First-principles data

Within DFT-PBEsol, vanadium atoms randomly occupying rhodium lattice sites in cubic Rh (Fm-3m, no. 225) (defect-to-lattice-site ratio 2.9:100) is found to have a Fermi-level DOS per atom of 1.2 states/(eV atom).
Within RPBE on rescaled r2SCAN geometries, a freestanding (0001) thin film (t = 2.32 nm) of hexagonal VSi2 (P6_222, no. 180) (11-atomic-layer-thick film) is found to have a Fermi-level DOS per atom of 0.645 states/(eV atom).
Within PBEsol on rescaled r2SCAN geometries, a freestanding (110) thin film (t = 1.82 nm) of orthorhombic TiSi2 (Cmcm, no. 63) (32 atomic planes, both surfaces truncated at the Si plane 0.40 Å above the next Si plane) is found to have a Fermi-level DOS per atom of 0.330 states/(eV atom).
Ni36Al24O40 (amorphous) (melt-quenched, ferromagnetic initial moments) was studied in LDA on PBEsol geometries (remark: its elements have begun to separate, so it may depend on the cell's size; one sample has a void; a learned potential made the glass), where its g(EF) equals 0.65 states/(eV atom).
Within LDA on PBEsol geometries, antisite disorder in RuAl (Pm-3m) (long-range order parameter 0.00, where 1 is ordered and 0 random, begun with parallel moments) (remark: a cell changed shape, which a film might not allow; it may no longer have this structure; relaxed without spin) is found to have a Fermi-level DOS per atom of 0.67 states/(eV atom) and a ΔE per atom with respect to the ideal crystal of 0.333 eV/atom.
A freestanding (111) thin film (t = 0.68 nm) of cubic Pt (Fm-3m, no. 225) (3 layers of atoms, upper face decorated with ordered oxygen adatoms at an areal density of 7.5 nm⁻²) was studied in DFT-PBEsol, where its DOS(EF) normalised by the number of atoms in the conductor equals 1.30 states/(eV atom).
Randomly placed F atoms on Rh sites in RhAl (Pm-3m) (11.8 per 100 lattice sites, or 24% of the Rh sites) was studied in r2SCAN on PBEsol geometries (remark: the lattice partly rebuilt itself on relaxing), where its Fermi-level DOS per atom equals 0.23 states/(eV atom).
A freestanding (110) thin film (t = 3.95 nm) of cubic OsSi (Pm-3m, no. 221) (19-atomic-layer-thick film) was studied in PBEsol on rescaled r2SCAN geometries, where its Fermi-level DOS per atom equals 0.238 states/(eV atom).